Crystal & Symmetry & System & Functional & Remark & Substitution energy [eV] \\
\hline
Zn₇S₄Se₃ & Cm, No. 8 & aluminum substituting for zinc (site 4 of 7), substitution level 1/14 & r2SCAN & doubtful: the cell, or its vacuum, may be too small for this result & 1.39 \\
V₃S₄ & P6₃/m, No. 176 & tungsten substituting for vanadium, substitution level 1/12 & rMS-RPBEl & doubtful: it includes the strain energy of another functional's geometry & 1.28 \\
YCu2O4 & C2/c & Cd substituting for Cu, 1 in 8 & r2SCAN & - & -0.32 \\
InZnBr₃ & P1, No. 1 & mercury substituting for zinc (site 1 of 2), substitution level 1/6 & PBEsol & - & 1.29 \\
Ba₃Sn₂O₇ & Cmmm, No. 65 & chlorine substituting for oxygen (site 4 of 4), substitution level 1/14 & r2SCAN+D3(BJ) & - & 1.10 \\
Pt₅S₂Se₃Te₅ & P3m1, No. 156 & antimony substituting for tellurium (site 4 of 5), substitution level 1/15 & r2SCAN+D3(BJ) & - & -0.09 \\
Cu2GeSSe2 & Cm & P substituting for S, 1 in 6 & r2SCAN+D3(BJ) & - & 0.45 \\
InAl₄P₃Sb₂ & R3m, No. 160 & gallium substituting for indium, substitution level 1/4 & r2SCAN & - & -0.09 \\
TaNbIn & I4mm & Ga substituting for In, 1 in 9 & PBEsol & - & -0.44 \\
Sn4SiGe5 & Cm & Sb substituting for Sn (site 2 of 4), 1 in 12 & r2SCAN & - & 0.63 \\
Ge₆Si₅C & Pm, No. 6 & arsenic substituting for silicon (site 2 of 5), substitution level 1/10 & LDA & doubtful: it includes the strain energy of another functional's geometry & 0.21 \\
AgGaSTe & Cc, No. 9 & indium substituting for gallium, substitution level 1/8 & PET-MAD-S 1.6 (machine-learned potential) & - & 0.07 \\
Y3Pd2Ga & P4/mmm & Ti substituting for Y (8-fold site), 1 in 12 & PET-OMAD-S (machine-learned potential) & - & 1.22 \\
1T-HfTe₂ & P-3m1, No. 164 & tungsten substituting for hafnium, substitution level 1/9 & r2SCAN & doubtful: it includes the strain energy of another functional's geometry & 4.08 \\
Mn₆FeCo & P4/mmm, No. 123 & zinc substituting for cobalt, substitution level 1/4 & MACE-MPA-0 (machine-learned potential) & - & 1.12 \\
MoAl₅ & R-3c, No. 167 & platinum substituting for molybdenum, substitution level 1/8 & r2SCAN & - & 0.37 \\
Mg₅Y₃ & Cmmm, No. 65 & calcium substituting for magnesium (site 3 of 3), substitution level 1/20 & r2SCAN & - & 0.79 \\
BaSn₂O₃ & Pca2₁, No. 29 & arsenic substituting for oxygen (site 2 of 3), substitution level 1/12 & SCAN & doubtful: it includes the strain energy of another functional's geometry & 4.46 \\
monoclinic As₂Se₃ & - & silicon substituting for arsenic (site 2 of 2), substitution level 1/16 & r2SCAN+rVV10 & - & 0.47 \\
La₉AlSn₂ & P4/mmm, No. 123 & bismuth substituting for tin, substitution level 1/4 & PBEsol & - & -0.12 \\
Ta₃MoN₄ & P2/m, No. 10 & carbon substituting for nitrogen (next to 1 Mo and 5 Ta), substitution level 1/16 & MS-PBEl & doubtful: it includes the strain energy of another functional's geometry & 0.90 \\
ordered Ga₀.₂₅Al₀.₇₅Sb & P3m1, No. 156 & silicon substituting for gallium, substitution level 1/4 & HSE06 & - & 1.68 \\
TaCoNiSi₃ & R3m, No. 160 & gold substituting for cobalt, substitution level 1/4 & r2SCAN & - & 2.62 \\
Y₃Rh₂NiIn₃ & P31m, No. 157 & scandium substituting for yttrium, substitution level 1/9 & PET-OMAD-S (machine-learned potential) & - & 0.24 \\